First-principles data

hybrid DFT (HSE06) run on tetragonal intermetallic Ba2MgAg2 (P4/mbm, No. 127), neutral native Ag interstitial, 30-atom supercell finished: density of electronic states g(E) within roughly 0.4 eV on either side of the Fermi level = 0.595 states/eV per atom
hybrid DFT (HSE06) run on cubic intermetallic ScHfAl4 (F-43m, No. 216), neutral Hf-site vacancy, 48-atom supercell finished: density of electronic states g(E) within roughly 0.4 eV on either side of the Fermi level = 0.332 states/eV per atom